Simulation summary

Calculations on an ordered alloy formed by replacing 1 out of every 4 Al atoms with Y in AlN (aluminum nitride) (P6₃mc) (wurtzite structure, neutral Al3YN4 cell of symmetry P3m1, Y fills whole (0001) planes, in tension along [0001], other stresses relaxed) with r²SCAN yield a length of the most stretched Y–N bond at 12.5% tensile strain of 2.696 angstrom, a length of the most stretched Y–N bond at 15% tensile strain of 2.890 angstrom, a length of the most stretched Y–N bond at 16.2% tensile strain of 3.024 angstrom and a length of the most stretched Y–N bond at 17.5% tensile strain of 3.352 angstrom.